With RPBE ΔSCF on r2SCAN+rVV10 geometries, we obtain for a surface W atom (bonded to 10 W, and to B and Cl of the adsorbate; level with the adsorbate-free surface's top heavy atom; one of 2 alike) beside the adsorbed product of the step BCl3 → BCl2* + Cl* on bare W(110) (coverage 0.88 per nm²) (remark: its lab check passed, but had no case like this; the product may have lower forms) a W 4f7/2 binding energy (referenced to the Fermi level, calibrated to one measured line) of 31.27 eV and a ΔEB(W 4f7/2) relative to the substrate line of -0.12 eV.